CsK3S2 (space group Ibam); HSE06; total-energy difference E − E(ordered P$\bar{4}$m2) -9.881 meV atom⁻¹
Cs$_2$BaCdAs$_2$ (space group No. 5); HSE06; total-energy difference E − E(ordered P$\bar{4}$m2) -7.272 meV atom⁻¹
Ni$_2$SSe (space group No. 65); PET-OMat-S (machine-learned potential); total-energy difference E − E(ordered P$\bar{4}$m2) 29.80 meV atom⁻¹
BAlPSb (space group Pmm2); WC (remark: doubtful: it includes the strain energy of another functional's geometry); total-energy difference E − E(ordered P$\bar{4}$m2) 11.72 meV atom⁻¹